DFT results

| Compound | Space group | Case | Method | Remark | Result |
|---|---|---|---|---|---|
| gaseous ZrCpMe3 | - | name: (cyclopentadienyl)trimethylzirconium | ωB97M-V//ωB97X-D3(BJ) | - | Zr 4d character of the excess-electron orbital in the relaxed anion 76 %; C 2p character of the excess-electron orbital in the relaxed anion 12 %; H 1s character of the excess-electron orbital in the relaxed anion 5 %; Zr 5s character of the excess-electron orbital in the relaxed anion 4 %; √⟨r²⟩ of the excess-electron orbital at the anion's equilibrium structure 1.8 Å |
| amorphous SiO₂ film surface with an areal OH density of 4.1/nm² | - | reaction O-H* + MoCl5 → O-MoCl4* + HCl at a full inhibitor layer of butanoic acid (bound by nPrCOOH + OH* → C4H7O2* + H2O; 3.4 per nm²), 1.45 nm² of surface per supercell | rev-vdW-DF2//r2SCAN+rVV10 | not checked against measurements; an unconfirmed saddle; one patch of a glass that a learned potential made; the slab has a lower form | saddle-point energy relative to the isolated reactants 1.71 eV; activation barrier relative to the adsorbed state 2.81 eV; ΔE_TS, inhibited minus uninhibited surface, each at its best site 2.01 eV |
| unpassivated TiN(100) surface | - | reaction Hf(NEtMe)4 → Hf(NEtMe)3* + NEtMe* (dissociative adsorption), slab model with a 1.16 nm² lateral cell | r2SCAN+rVV10 | crowded by its periodic images; its electronic state is in doubt | zero-point energy correction to the activation energy from the adsorbed state -0.01 eV |
| otherwise uncovered (10-10) surface of In₀.₂₅Ga₀.₇₅N | - | reaction Mg(C5H5)2(g) + NH2* → NH(MgC5H5)* + C5H6(g) (exchange with a surface group; the two bonds swap partners) at a surface Ga atom, next to an H-covered N atom, in-plane cell area 1.39 nm² | rev-vdW-DF2//r2SCAN+rVV10 | not checked against measurements; a higher saddle may lie on the way; a lower path may exist; one random arrangement of the alloy; the saddle covers only a later part of the step | overall energy barrier including desorption (largest rise from any state to a later one) 2.00 eV |
| SiC | P63mc | 4H polytype, in shear on (0001) along [1-100], other stresses relaxed | DFT-r2SCAN | on a coarse k-mesh that may miss the band edges | bandgap at the r2SCAN peak stress 0.00 eV |
| gas-phase dissociative ionization e⁻ + TaCl4(NHMe) → TaCl3(NHMe)⁺ + Cl + 2 e⁻ | - | - | B2GP-PLYP-D3(BJ)//ωB97X-D3(BJ) | not checked against measurements | thermochemical onset at 0 K 10.37 eV |
| Er-doped polar orthorhombic Hf₀.₅Zr₀.₅O₂ (Pca2₁) with Er on 12.5% of cation sites and charge-compensating vacancies on 3.12% of O sites | - | σ = 0, single SQS configuration, Hf₁₄Zr₁₄Er₄O₆₂ | r2SCAN+rVV10 | not checked against measurements | bulk modulus (Voigt–Reuss–Hill average) 212 GPa; Hill-averaged shear modulus 92 GPa |
| Aurivillius-phase SrBi₂Ta₂O₉ | Cmc2₁ | substitutional niobium on the bismuth site, μ_i = μ_i(pure element) for every species | DFT-HSE06 | a hybrid suits this metal reservoir poorly; not checked against measurements | energy of defect formation with the Fermi level at the gap centre -4.97 eV; defect charge state q (E_F at midgap) 2 e; formation energy (charge +2, Fermi level at VBM) -8.76 eV |
| Hf₀.₇₅Zr₀.₂₅O₂ (Pca2₁) | - | stress-free, single Hf₂₄Zr₈O₆₄ special quasirandom structure, collective polarization reversal through the nonpolar tetragonal intermediate | r2SCAN+rVV10 | not checked against measurements | energy barrier to polarisation reversal, ΔE_b 73.4 meV per formula unit; P_s along c (ΔP/2) 53.8 μC cm⁻² |
| N(ads) on amorphous Al₂O₃, OH coverage 7.2 groups/nm² | - | surface coverage 0.90 /nm² | RPBE-D3//r2SCAN+rVV10 | not checked against measurements; one small patch, and a learned potential made the glass; the surface is metastable, as it has a lower form; at best metastable, as a reacted form is lower in r2SCAN+rVV10; a bond of the surface opens | E_ads (negative for stable adsorption) -1.14 eV; adsorption energy referenced to half a gas-phase N₂ molecule 3.92 eV |
| β-Si3N4 | P63/m | C on Si's site, charge -3, spin 1/2, about C1 symmetry, nucleus: N with 1 C at 1.45 Å and 2 Si at 1.74 Å, 1.45 Å from the atom with the most spin | DD-PBE0 on HSE06 geometries | this charge is never the stable one | isotropic hyperfine parameter A_iso of ¹⁴N -2.69 MHz; dipolar hyperfine coupling T of ¹⁴N (A∥ = A_iso + 2T) 3.79 MHz; ¹⁴N quadrupole coupling constant e²qQ/h -3.08 MHz; ∫(ρ↑ − ρ↓) dV over the atom's Voronoi cell 0.075 electrons |
| amorphous ternary oxide containing indium and zinc in a mole ratio of 5 to 1 | - | O atom (bonded to 3 In and 1 Zn; 2.78 Å from the defect) at an O vacancy holding one H (charge +1; as H on metal; the missing O was bonded to 3 In and 1 Zn; nearest metals In at 2.0 Å, Zn at 2.5 Å, In at 2.6 Å, In at 2.8 Å and In at 3.0 Å) | LAK on r2SCAN geometries | such values missed their lab check; a learned potential made the glass | NQCC C_Q for ¹⁷O 3.81 MHz |
| amorphous Si2N2O with 1.7 NH2, 3.4 OH and 3.4 NH per nm² | - | SiH3Cl adsorbed, 1.18 nm² cell | r2SCAN+rVV10 | one patch of a glass that a learned potential made; the slab has a lower form | closest Si···N contact, Si of the molecule to N of the surface 3.03 Å; net molecular charge in the adsorbed state (Bader partitioning) -0.01 e |
| non-crystalline In–Ga–Zn oxide with [In]:[Ga]:[Zn] = 1:3:2 | - | O atom (bonded to 1 In and 3 Zn; 3.58 Å from the defect) at an O vacancy holding one H (charge +1; as H on metal; the missing O was bonded to 2 In and 1 Ga; nearest metals Ga at 1.8 Å, In at 2.1 Å, In at 2.2 Å, Ga at 3.1 Å and Ga at 3.2 Å) | DFT-r2SCAN | such values missed their lab check; a learned potential made the glass | NQCC C_Q for ¹⁷O -3.67 MHz; η (EFG) 0.46 |
| interstitial hydrogen in amorphous indium gallium oxide (In:Ga = 3:1) | - | independent structural model 4 with 180 atoms | DFT-r2SCAN | a learned potential made the glass; not checked against measurements | average energy across every O site relative to the most stable form found, +1 charge state 0.60 eV; std. dev. of E over all O sites, charge state +1 0.35 eV |
| β-ZrF4(100) | - | reaction Zr* + F* + HI(g) → ZrI* + HF(g) at a top Zr atom (originally bonded to 6 F), 1.54 nm² cell | ωB97M-V//r2SCAN+rVV10 | not checked against measurements | ΔE_uptake of the ligand 0.43 eV |
| aminated monoclinic HfO2(001), with 3.8 bridging NH2 and 3.8 bridging OH per nm² | - | band of the O-H stretch of hydrogen-bonded OH bonded to two Hf (4 modes per cell), computational cell 1.1 nm² in area | r2SCAN+rVV10 | such values missed their lab check in r2SCAN+rVV10 | min. harmonic freq. in the band 3061 1/cm; harmonic wavenumber of the highest mode in the band 3078 1/cm |
| HCl adsorbed on fluorinated hexagonal La2O3(0001), with 15.0 F per nm² | - | molecular adsorption, coverage 0.83 nm⁻² | r2SCAN+rVV10 | one of several forms of this termination; the surface is metastable, as it has a lower form; at best metastable, as a reacted form is lower in r2SCAN+rVV10 | net charge of the adsorbed species by Bader partitioning 0.02 e; ΔE_vac on adsorption -0.01 eV |
| TiO₂:Zr (rutile, 1 Zr_Ti in 16 f.u.) | - | stress-free, space group Fmm2, the ideal rutile cell's axes a ≤ b, single domain at 0 K and fixed strain | DFT-PBEsol | the same calculation in r2SCAN+rVV10 missed its lab check; a very soft mode makes the permittivity uncertain along one axis; functionals disagree over twofold along one direction; functionals disagree on whether it's polar; the cell is polar, so this may be a frozen ferroelectric's response; undoped rutile TiO2 comes out much too soft | lowest eigenvalue of ε(0) 458; second-largest principal static dielectric constant 560; largest principal zero-frequency dielectric constant 730 |
| the reaction CH3CHCH* → CH2CHCH* + H* on Al/Rh-terminated RhAl(110) | - | - | harmonic transition-state theory on optB88-vdW//rev-vdW-DF2 | the same calculation in rev-vdW-DF2 missed its lab check on barriers | log10 of the forward rate constant in s⁻¹ at 200 °C 2.4; log10 of the forward rate constant in s⁻¹ at 300 °C 4.2; log10 of the forward rate constant in s⁻¹ at 400 °C 5.4; log10 of the reverse rate coefficient in s⁻¹ per surface site at 300 °C, for unit coverages of the reacting species 6.0 |
| gas-phase dissociative ionization e⁻ + Ir(acac)(cod) → Ir(acac) + cod⁺ + 2 e⁻ | - | acac: acetylacetonato, cod: 1,5-cyclooctadiene | r2SCAN-D4//ωB97X-D3(BJ) | not checked against measurements | thermochemical onset at 0 K 13.51 eV |
| Al-doped polar orthorhombic (Pca2_1) ZrO₂ with Al on 6.25% of cation sites, compensating vacancies on 1.56% and uncompensated vacancies on 1.56% of the O sites | - | stress-free, one Zr₃₀Al₂O₆₂ SQS, homogeneous ferroelectric reversal, oxygen shifting across the cation planes via the Pbcm phase | r2SCAN+rVV10 | - | transition-state volume per cation 32.66 Å³; computed band gap (at the transition state) 1.33 eV |
| Re(0001) + 1.0 Cl nm⁻² (terrace) | - | etch step *ReCl4 + *Cl → ReCl5(g) (the Re is an adatom, and takes Cl from the terrace), periodic surface cell, 1.05 nm² in area | RPBE//r2SCAN+rVV10 | not checked against measurements; a structure isn't fully relaxed; the open-shell product is less sure | desorption energy of the gas-phase product from its most stable adsorbed configuration found 3.06 eV |
| polar orthorhombic (Pca21) HfO2 with Sm on 6.25% of the cation sites and compensating vacancies on 1.56% of the O sites | - | stress-free, one quasi-random Hf30Sm2O63 cell, uniform polarization reversal with the polar and spacer layers swapping roles | r2SCAN+rVV10 | not checked against measurements | energy difference between the reversed and initial states at fixed dopant positions 21.3 meV per formula unit; P_s along c (ΔP/2) 48.6 μC cm⁻² |